CrPtTe2 (P-3m1, trigonal), (11-20) surface, 4.2 Å film / PBEsol / surface energy: 0.35 J/m²
EuGe2Zn2 (P4/nmm, tetragonal), Cu_Zn (4-fold site), 12.5% Cu / PBE / lattice constant a: 4.325 Å / lattice constant c: 10.57 Å / mean distance from the doped site to its 4 nearest neighbours: 2.543 Å / change in volume per atom: -1.323 %
orthorhombic ZnSiN2 (Pna21) / PBE+D2 (remark: doubtful: it includes the strain energy of another functional's geometry) / energy of formation: -0.89 eV per atom
NaPSn (P6_3mc, hexagonal), (11-20) surface, 3.8 Å film / r2SCAN / electron affinity: 3.07 eV
Te4TiZr (P2/m, monoclinic) / PBE+D3(BJ) / volume: 26.6 Å³ per atom
AsIn2N (Pmn2_1, orthorhombic), (1 0 0) surface, 5.8 Å film / r2SCAN / ionization potential: 5.32 eV
cubic ReO3 (Pm-3m), V substituting for Re, 1 in 8 / r2SCAN+rVV10 (remark: doubtful: it includes the strain energy of another functional's geometry) / substitution energy: -2.01 eV
rock-salt SSr, F_S, 1 in 16 / PBE / lattice constant a: 6.029 Å / mean distance from the doped site to its 6 nearest neighbours: 3.029 Å / change in volume per atom: -1.319 %